Sr2SnGeO6 (space group I4/m) by HSE06 => heat of formation -2.27 eV per atom
AlTe (aluminum telluride) (space group P63/mmc), temperature: 300, mass of: Al, mass: 114.8 by Boltzmann equation in r2SCAN+rVV10, with Al's mass set to 114.8 => relative coherence contribution to the lattice thermal conductivity at 300 K (BTE, r2SCAN, one element's mass changed) 0.24 %, four-phonon contribution to the total scattering rate of heat-carrying phonons at 300 K with one element's mass modified (BTE, r2SCAN) 13.5 %, κ-weighted median phonon MFP at 300 K with mass substitution on one element (Boltzmann transport, r2SCAN meta-GGA) 136.0 nm, a-axis lattice thermal conductivity κ_lat at 300 K with mass substitution on one element (r2SCAN, phonon BTE) 14.32 W/(m·K), κl,b (300 K, BTE, r2SCAN, mass substitution on one element) 14.32 W/(m·K), lattice thermal conductivity along the c axis at 300 K (BTE, r2SCAN, one element's mass modified) 1.43 W/(m·K)
LaAlN2 (space group P3121) by r2SCAN => magnetic moment 0.00 Bohr magnetons per atom
Ca8Cr3RhV4O24 (space group P-1) by HSE06, on the structure from r2SCAN+U => ε∞ 6.47